First-principles data

The reaction Hf(NEtMe)4 → C12H31HfN4* + H* (by C-H scission; Hf(NEtMe)4 = tetrakis(ethylmethylamido)hafnium) at a full inhibitor layer of butanethiol (bound by BuSH → C4H9* + S* + ½ H2; 2.7 per nm²), less one molecule per cell, on bare W(110) (1.48 nm² cell) was studied in optB88-vdW//r²SCAN+rVV10 (remark: not checked against measurements; a product has no bond to the surface, and might desorb), where its reaction energy from the separated reactants to the adsorbed products equals -1.05 eV.

Within r²SCAN+rVV10//rev-vdW-DF2, the decomposition of surface-bound MoH2 to surface-bound MoH and hydrogen adatom on Mo(321) (remark: this method puts whole depositions too far uphill) is found to have a reaction energy for separately adsorbed reactants and products of -0.15 eV.

the surface step Al(CH3)2Cl* + TaF5* → Al(CH3)2ClF* + TaF4* on the aluminum-terminated (110) face of Al3Ta was studied in RPBE//rev-vdW-DF2 (remark: this method puts whole depositions too far uphill), where its reaction energy for separately adsorbed reactants and products equals -0.75 eV.

The reaction Ru(EtCp)(NC4H4) → C11H12NRu* + H* (by C-H scission; Ru(EtCp)(NC4H4) = (ethylcyclopentadienyl)(pyrrolyl)ruthenium) at a full inhibitor layer of acetic acid (bound by AcOH → C2H3O2* + ½ H2; 7.6 per nm²), less one molecule per cell, on bare Ru(0001) (1.57 nm² cell) was studied in optB88-vdW//r²SCAN+rVV10 (remark: not checked against measurements), where its reaction energy from the separated reactants to the adsorbed products equals 0.67 eV.

the Langmuir–Hinshelwood reaction between Al(CH3CH(CH2)CH3)3* and ScI3* yielding Al(CH3CH(CH2)CH3)3I* and ScI2* on the Al/Sc-terminated Al3Sc(111) slab was studied in RPBE//rev-vdW-DF2 (remark: this method puts whole depositions too far uphill; an adsorbate has partly split), where its reaction energy for separately adsorbed reactants and products equals 0.76 eV.

Within optB88-vdW//rev-vdW-DF2, *Al(CH3)Cl2 → *AlCl2 + *CH3 on the Al-terminated (100) facet of RuAl (remark: this method puts whole depositions too far uphill) is found to have a reaction energy for separately adsorbed reactants and products of 0.71 eV.

Within r²SCAN+rVV10//rev-vdW-DF2, the reaction Ti(N(CH3)2)2Cl* → Ti(N(CH3)2)2* + Cl* on Al-terminated γ-TiAl(110) (remark: this method puts whole depositions too far uphill; the energy of spin polarization is rev-vdW-DF2's; the slab's lower magnetic state isn't used) is found to have a reaction energy for separately adsorbed reactants and products of 0.55 eV.

The reaction O-H* + MoCl5 → O-MoCl4* + HCl at a full inhibitor layer of acetic acid (bound by AcOH + OH* → C2H3O2* + H2O; 5.4 per nm²) on amorphous Al2O3 film surface with an areal OH density of 7.2/nm² (simulation cell cross-section 1.11 nm²) was studied in r²SCAN+rVV10 (remark: not checked against measurements; a product has no bond to the surface, and might desorb; a surface atom is drawn up, over an unknown barrier; one patch of a glass that a learned potential made; other bonds change too; the reference layer relaxed to a lower form; the slab has a lower form), where its reaction energy from the separated reactants to the adsorbed products equals 0.59 eV and its reaction energy to the fully separated products, referenced to the separated reactants equals 0.97 eV.

Within optB88-vdW//rev-vdW-DF2, the dissociation of adsorbed SiH3F into adsorbed SiH2F and H on Mo/Si-terminated tetragonal MoSi2(110) (remark: not checked against measurements) is found to have a reaction energy for separately adsorbed reactants and products of -0.07 eV.

Within RPBE//rev-vdW-DF2, the reaction C2H2* → CHC* + H* on Mo/N-terminated β-Mo2N(001) (remark: not checked against measurements) is found to have a reaction energy for separately adsorbed reactants and products of -0.06 eV.

Within r²SCAN+rVV10, the reaction [C2H3O2]* + Mo(PhEt)2 → [C2H3O2]Mo(PhEt)* + PhEt (Mo(PhEt)2 = bis(ethylbenzene)molybdenum) at a full inhibitor layer of acetic acid (bound by AcOH + OH* → C2H3O2* + H2O; 3.4 per nm²) on amorphous SiO2 film surface with an areal OH density of 4.1/nm² (simulation cell cross-section 1.45 nm²) (remark: not checked against measurements; one patch of a glass that a learned potential made; the slab has a lower form) is found to have a reaction energy from the separated reactants to the adsorbed products of 0.50 eV.

SiI2* → SiI* + I* on Si-terminated C54-TiSi2(111) (17.6 preadsorbed Si/nm²) (cell cross-section 1.36 nm^2) was studied in optB88-vdW//rev-vdW-DF2 (remark: not checked against measurements; the surface itself rearranges; the layer rearranges into a lower form than its reference; the layer has a lower arrangement that the search missed; the search may have missed a lower arrangement of the layer), where its reaction energy for separately adsorbed reactants and products equals -0.59 eV.

Within PBE0-D3(BJ) on r²SCAN+rVV10 geometries, the reaction Si-O + HCl → Si-Cl + H-O of one molecule with one Si-O bond in Si42C10O64 model of amorphous silicon oxycarbide containing 9 at.% carbon and no hydrogen (lowest obtained in a survey of bonds of the same type) (remark: the same calculation in r2SCAN+rVV10 missed its lab check on reaction energies; the glass is a bond-switching model) is found to have a product-state energy with the free molecule plus empty glass as the zero of energy (negative = more stable) of -1.18 eV.

Within HSE06-D3(BJ)//r²SCAN+rVV10, the reaction N-H* + SiHCl3 → N-SiHCl2* + HCl on amorphous Si3N4 with 4.3×10¹⁴ cm⁻² NH2 and 4.3×10¹⁴ cm⁻² NH (simulation cell cross-section 1.16 nm²) (remark: not checked against measurements; its edge-sharing tetrahedra may be unusually reactive; one patch of a glass that a learned potential made; the adsorbed by-product has given its proton to another atom; the slab has a lower form) is found to have a reaction energy from the separated reactants to the adsorbed products of -1.18 eV and a ΔE_des (gaseous product) of 0.90 eV.

Within rev-vdW-DF2, splitting of chemisorbed HCHO into adsorbed CH2 and an oxygen adatom on Si-terminated NiSi2(111) (remark: not checked against measurements) is found to have a reaction energy for separately adsorbed reactants and products of 0.13 eV.

Within rev-vdW-DF2, the decomposition of surface-bound CH3CO to surface-bound CH2CO and hydrogen adatom on Rh(111) (remark: not checked against measurements) is found to have a reaction energy for separately adsorbed reactants and products of 0.13 eV.

Within RPBE//rev-vdW-DF2, C2H4(ads) → 2 CH2(ads) on PtSi(011) (Si termination, cell axes b < a < c) (remark: not checked against measurements) is found to have a reaction energy for separately adsorbed reactants and products of 1.52 eV.

the reaction TiCpCl2* → TiCl2* + (Cp)* on N/Ti-terminated TiN(100) was studied in RPBE//rev-vdW-DF2 (remark: this method puts whole depositions too far uphill), where its reaction energy for separately adsorbed reactants and products equals 1.12 eV.

Within r²SCAN+rVV10//rev-vdW-DF2, the dissociation of adsorbed CHCHCCH into adsorbed CHCHCC and H on the Co/Si-terminated CoSi2(110) surface (remark: not checked against measurements) is found to have a reaction energy for separately adsorbed reactants and products of 0.87 eV.

Within PBE0-D3(BJ) on r²SCAN+rVV10 geometries, the reaction Si-O + HCl → Si-Cl + H-O of one molecule with one Si-O bond in methylated silica glass (SiCOH) with three Si atoms per methyl group (simulation cell Si30C10O55H30) (average of 3 typical bonds) (remark: the same calculation in r2SCAN+rVV10 missed its lab check on reaction energies; the glass is a bond-switching model) is found to have a product-state energy with the free molecule plus empty glass as the zero of energy (negative = more stable) of 0.94 eV.

the reaction cyclo[CCH(O)CH2CH2CHCHCH2CH2]* → cyclo[CCH(O)CH2CH2CCHCH2CH2]* + H* on Ir(111) was studied in optB88-vdW//rev-vdW-DF2 (remark: not checked against measurements), where its reaction energy for separately adsorbed reactants and products equals -0.54 eV.

splitting of chemisorbed CH2OH into adsorbed HCHO and a hydrogen adatom on Si-terminated NbSi2(10-12) was studied in optB88-vdW//rev-vdW-DF2 (remark: not checked against measurements; the surface itself rearranges), where its reaction energy for separately adsorbed reactants and products equals -0.73 eV.

Within r²SCAN+rVV10, the reaction Si-H + HF → Si-F + H2 of one molecule with one Si-H bond in amorphous SiCN:H dielectric whose H atomic fraction is 39% (represented by Si36N22C28H54) (at one 1.5 Å bond picked for a low product, with the attacked Si bonded to 1 H, 2 N and 1 C, and the leaving H to 1 Si) (remark: this method missed its lab check on reaction energies; the glass is a bond-switching model) is found to have an energy of reaction (referenced to the free gas and pristine glass, with the byproduct desorbed to the gas phase, negative when favorable) of -1.64 eV.

Within r²SCAN+rVV10//rev-vdW-DF2, loss of one Br atom from adsorbed SiBrCH3 to the surface, forming SiCH3* and Br*, on Si-terminated WSi2(112) in the tetragonal phase (remark: not checked against measurements) is found to have a reaction energy for separately adsorbed reactants and products of -0.33 eV.